First-principles data

GGA-PBEsol run on RhCo7 in Fm-3m, under biaxial strain of +4.5% in the (001) plane, other dimensions fixed finished: average nearest-neighbor distance ⟨dNN⟩ = 2.547 Å, shortest Rh–neighbor distance in the first coordination shell = 2.547 Å, maximum distance from Rh to its first-shell neighbors = 2.602 Å
LDA+U run on LiBa2CuO4 in P4/mmm finished: calculated minimum direct band gap = 0.750 eV
DFT-LDA run on C8H24In2N2 in P21/c finished: average volume per atom = 8.4 Å3/atom
r²SCAN run on PbSnTe2 in C2/m finished: average volume per atom = 33.6 Å3/atom
GGA-PBEsol run on β-Li3PO4 in Pmn21, -1% uniaxial strain along [100] finished: maximum distance from P to its first-shell neighbors = 1.555 Å, mean lateral strain ε_lat = 0.294 %
r²SCAN+D3(BJ) run on NbCdI4 in C2/m (remark: doubtful: the cells may be in different spin or electronic states, so their differences needn't come from the stated change) finished: crystallographic density Dx = 5.849 g/cm3, average nearest-neighbor distance ⟨dNN⟩ = 2.858 Å, lattice parameter a = 14.96 Å, lattice constant b = 3.892 Å, lattice parameter c = 7.773 Å, angle β between the conventional lattice vectors a and c = 116.6 degrees
GGA-PBEsol run on YBiO4 in I41/amd, same cell size and shape as YVO4 finished: electron band mass = 0.21 mₑ
r²SCAN run on CaLaCo4As4 in P4/mmm finished: K0 = 96 GPa
MACE-MPA-0 (machine-learned potential) run on TiFe2Cd in P4/mmm finished: elastic stiffness coefficient c44 = 94.00 GPa, ν (Hill average) = 0.310, longitudinal wave velocity of the polycrystalline aggregate = 5.022 km/s, shear sound speed (polycrystalline) = 2.633 km/s, Debye temperature ΘD from the average sound velocity = 360.3 K
GGA-PBEsol run on MgMn2GeO6 in R3 (remark: not the ground state) finished: highest spin magnetic moment among all atomic sites = 4.152 μB
r²SCAN run on Zr4N3 in R3m, (0001) in-plane biaxial strain of +0.8% finished: lattice parameter a = 3.263 Å, lattice parameter c = 31.92 Å, crystallographic density Dx = 6.888 g/cm3, average nearest-neighbor distance ⟨dNN⟩ = 2.280 Å, shortest Zr–neighbor distance in the first coordination shell = 2.246 Å, maximum distance from Zr to its first-shell neighbors = 2.352 Å
TASK run on ordered ZnS0.2Te0.8 in Imm2 finished: calculated energy band gap = 2.35 eV
GGA-PBEsol run on Nb2MoN3 in I4/mmm finished: DOS near EF (about ±0.2 eV) = 0.554 states/eV per atom
r²SCAN+D3(BJ) run on C8H4N2S2 in P21/c, pressure: 6 GPa finished: calculated energy band gap = 2.60 eV
rVV10 run on C2H8Cl2N4Te2Zn in P-1 finished: K0 = 12 GPa
HISS run on Nb10Pb7 in P-31m, (0001) in-plane biaxial strain of -0.8% finished: DOS near EF (about ±0.4 eV) = 0.442 states/eV per atom, energy difference ΔE with respect to the unstrained lattice = 1.996 meV/atom, average in-plane stress (tensile positive) = -1.983 GPa
r²SCAN run on Pd2NiSn4 in C2/m finished: lattice parameter a = 13.04 Å, lattice constant b = 3.709 Å, lattice parameter c = 6.647 Å, crystallographic density Dx = 8.758 g/cm3, average nearest-neighbor distance ⟨dNN⟩ = 2.621 Å, angle β between the conventional lattice vectors a and c = 118.3 degrees
optB88-vdW run on PtPdNi2SiGe3 in Pm, uniaxially strained by -0.8% along [001] finished: DOS near EF (about ±0.2 eV) = 0.343 states/eV per atom, energy difference ΔE with respect to the unstrained lattice = 0.273 meV/atom, applied uniaxial stress (σ > 0 for tension) = -0.889 GPa
optB88-vdW run on AgSb2Br12 in P-1 finished: E_form = -0.81 eV per atom
r²SCAN run on HfTaVN3 in P3m1 finished: average volume per atom = 10.3 Å3/atom
HSE run on NbSnPtTe6 in R3, under biaxial strain of +2% in the (0001) plane, other dimensions fixed finished: calculated energy band gap = 0.00 eV
SevenNet-0 (machine-learned potential) run on IrPt in I41/amd finished: E_form = 0.08 eV per atom
r²SCAN+D3(BJ) run on AtBr2Cl in Cmc21 finished: calculated minimum direct band gap = 1.405 eV
SOGGA run on D022 Pd3In, shear strain of +3.6% between the [100] and [001] directions finished: R(589 nm) = 63.10 %, refractive index n (λ = 589 nm) = 2.460, extinction coefficient k at 589 nm = 3.833, refractive index n (λ = 193 nm) = 1.432, extinction coefficient k at 193 nm = 1.434